Calculated properties

compound & symmetry & functional & result & experiment \\
\hline
In7AlSb8 & F-43m & r²SCAN+rVV10 & density 5.52 g/cm³; energy above competing phases 5 meV/atom; cohesive energy 2.99 eV/atom & - \\
B3 Nb1 V1 (170) surface & Cmcm & r2SCAN & surface energy 2.78 J/m² & - \\
Pb3 Sn3 Zr10 & P-62m & r2SCAN & energy of formation -0.50 eV per atom & - \\
Cu1 Ga1 O3 & R-3 & r²SCAN+U & net moment 0.00 μB per atom & - \\
As1 Se5 Tb5 & C2/m & isotropic Eliashberg theory in r²SCAN & superconducting temperature by isotropic Eliashberg theory in r2SCAN, with any correction for spin-orbit coupling 0.0 K & - \\
magnesium dititanate & C2/c & r2SCAN & energy of formation -3.25 eV per atom & MgTi2O5 (Cmcm): formation enthalpy -2509.3 kJ/mol (298 K, solution calorimetry) \\
PrPd4Ag & P4/mmm & r2SCAN & density 10.57 g/cm³; energy above competing phases 28 meV/atom; states at Fermi level 0.40 per eV per atom & - \\
CBTS & P3121 & DD-RSH-CAM with spin-orbit coupling & calculated excess of the least direct gap over the band gap by DD-RSH-CAM 0.01 eV & - \\